Q: What does r2SCAN give for Zn5Cd2MgS8 [P3m1, no. 156]?
A: The wavenumber of the lowest-lying optical phonon at the Brillouin zone centre (negative if imaginary) is 24.50 cm-1, the average κL at 300 K is 8.752 W/(m·K), the κL perpendicular to c at 300 K is 10.22 W/(m·K), the lattice thermal conductivity in the c direction at 300 K is 5.817 W/(m·K) and the κl,avg (300 K, no isotope scattering) is 9.130 W/(m·K).

Q: What does CHGNet 0.3.0 (machine-learned potential) give for VPt3 [Pm-3m] (+3% uniaxial strain along [001])?
A: The wavenumber of the lowest-lying optical phonon at the Brillouin zone centre (negative if imaginary) is 35.08 cm-1.

Q: What does PET-MAD-S 1.6+D3(BJ) (machine-learned potential) give for In6PSb5 [C222] (+6.75% shear strain between [100] and [010])?
A: The wavenumber of the lowest-lying optical phonon at the Brillouin zone centre (negative if imaginary) is 40.26 cm-1.

Task: estimate the SevenNet-l3i5 (machine-learned potential) result for Heusler SnCo2Mn (uniaxial [110] strain of -3%).
Answer: wavenumber of the lowest-lying optical phonon at the Brillouin zone centre (negative if imaginary) 122.5 cm-1

Task: estimate the PBEsol result for ZrPbP2O8 [P-3m1, no. 164].
Answer: wavenumber of the lowest-lying optical phonon at the Brillouin zone centre (negative if imaginary) -70.59 cm-1, ε∞ (isotropic average) 3.694, orientationally averaged refractive index in the long-wavelength limit 1.922 and birefringence (ne − no) 0.011

Q: What does HISS give for KBiIn2I5Cl [P1]?
A: The wavenumber of the lowest-lying optical phonon at the Brillouin zone centre (negative if imaginary) is 28.01 cm-1.

Q: What does PET-OMAD-S (machine-learned potential) give for Pt5Mg [Cmmm, no. 65] (uniaxial strain ∥ [100]: +1.5%, transverse dimensions constant)?
A: The wavenumber of the lowest-lying optical phonon at the Brillouin zone centre (negative if imaginary) is 86.45 cm-1.

Task: estimate the HISS result for Cu2NiNb [P4mm, no. 99] (keeping the MoNiCu2 lattice).
Answer: wavenumber of the lowest-lying optical phonon at the Brillouin zone centre (negative if imaginary) 135.3 cm-1